TaW2CN2 (Amm2), (010) surface, 13.2 Å film | GGA-PBE | surface energy σ: 2.38 J/m^2
NbO5V (Cm), (010) face, 3.7 Å thick film | r²SCAN | ionisation energy: 7.15 eV
L12 Ag3In | LDA | density of states N(E) averaged over approximately E_F ± 0.2 eV: 0.281 states/eV per atom | mean Fermi speed: 12.77 10⁵ m/s
GeZn3 (I4/mmm), (100) face, 8.1 Å thick film | PET-OMat-S (machine-learned potential) | surface energy σ: 0.43 J/m^2
Cr5Te8 (C2/m) | LDA | lattice parameter a: 11.20 Å | unit-cell edge length b: 7.722 Å | lattice parameter c: 8.706 Å
InAlO3 (P63/mmc) | PBE+D3(BJ) | theoretical max. energy gap near E_F: 2.153 eV | theoretical energy gap between occupied and unoccupied states: 2.153 eV
ordered LaBr0.5Cl2.5 (Pm) | GGA-PBE (remark: doubtful: it includes the strain energy of another functional's geometry) | ΔH_mix relative to LaCl3 (P63/m) and LaBr3 (P63/m): 3.029 meV/atom
TiSiC2 (R3m), (11-20) surface, 6.3 Å film | LDA (remark: doubtful: it includes the strain energy of another functional's geometry) | surface energy σ: 2.39 J/m^2
C2SiV (P3m1), (11-20) face, 4.7 Å thick film | GGA-PBE (remark: doubtful: it includes the strain energy of another functional's geometry) | surface energy σ: 2.33 J/m^2
AlAsScV (Pmn21), (100) face, 3.7 Å thick film | BLYP | electron work function: 3.41 eV
zinc-blende cadmium telluride, (110) face, 9.1 Å thick film | LDA | ionisation energy: 5.42 eV [measured: ionisation energy 5.78 eV ((110) face, photothreshold)]
CuTaO3 (R-3c), (11-20) surface, 7.8 Å film | GGA-PBEsol | avg. NN distance r_NN: 1.879 Å | height difference between the highest and lowest nuclei in the film: 7.675 Å | smallest interatomic separation: 1.802 Å
ordered Zr0.5Ti0.5C (P4/mmm), (110) face, 9.1 Å thick film | LDA (remark: doubtful: it includes the strain energy of another functional's geometry) | surface energy σ: 1.85 J/m^2
CoFe (Imma), (001) face, 4.0 Å thick film | r²SCAN | total magnetic moment per atom: 2.32 μB/atom
GeSi13 (Cm), Ge_Si^0 (site 1 of 13), 42-atom simulation cell, Si-rich chemical potentials | GGA-PBEsol | ΔE_f: 0.00 eV
ordered Cd0.5Zn0.5O (Pmn21), Cu_i^0, 32-site supercell | GGA-PBEsol | greatest distance moved by any host atom: 0.765 Å
CdO6Sn2Zn (R3), Ge_Sn (site 1 of 2), 1 of 8 replaced | GGA-PBEsol | lattice parameter a: 5.364 Å | lattice parameter c: 14.40 Å | average of the 6 shortest interatomic distances from the doping site: 1.936 Å | ΔV_atom/V_atom: -1.474 %
Ga2Al3P4As (R3m) | GGA-PBE | B_0: 77 GPa
ordered Cd0.5Hg0.5Te (P-4m2), Li_Cd, 1 of 8 replaced | r²SCAN | lattice parameter a: 4.629 Å | lattice parameter c: 6.527 Å | average of the 4 shortest interatomic distances from the doping site: 2.731 Å | ΔV_atom/V_atom: -1.307 %
manganese aluminum boride MAB phase (Cmmm), (100) face, 10.1 Å thick film | GGA-PBEsol | electron work function: 4.63 eV
Ba2CuO3 (Immm), (010) face, 8.2 Å thick film | GGA-PBEsol | ionisation energy: 3.13 eV
ZrSeTe (P3m1), sheet, 5 layers | PBE+D3(BJ) | cleavage energy: 0.52 J/m^2
AlN3ScY (P3m1) | PET-OMat-S (machine-learned potential) (remark: without LO-TO splitting) | ω_max(Γ): 649 cm^-1
ClCuPSb (P3m1), nanosheet, 1 ML | PBEsol+D3 (remark: doubtful) | ionisation energy: 6.17 eV
Bi2SbScTe6 (Cm), Bi_Te^0 (site 1 of 6), pure-element reservoirs, 30-atom supercell | LDA (remark: doubtful: it includes the strain energy of another functional's geometry) | ΔE_f: 0.91 eV
germanium(IV) nitride (I-43d), Hf_Ge, 1 of 12 replaced | r²SCAN | substitution energy E_sub: -3.35 eV
Li2SbNbO6 (R-3), (11-20) surface, 10.4 Å film | rSCAN | ionisation energy: 7.56 eV
B2NiTa (Pnma), (001) face, 8.1 Å thick film | r²SCAN | electron work function: 4.87 eV
CuAu-ordered In0.5Ga0.5Sb (P-4m2) | GGA-PBEsol | B_0: 47 GPa
CNNb2 (Pmmn), (010) face, 4.4 Å thick film | GGA-PBE | electron work function: 3.32 eV
Cd3MgO6Zn2 (P3m1) | LDA | theoretical energy gap between occupied and unoccupied states: 0.000 eV
BInP2 (R3m), (11-20) face, 3.7 Å thick film | GGA-PBEsol (remark: doubtful: it includes the strain energy of another functional's geometry) | surface energy σ: 0.26 J/m^2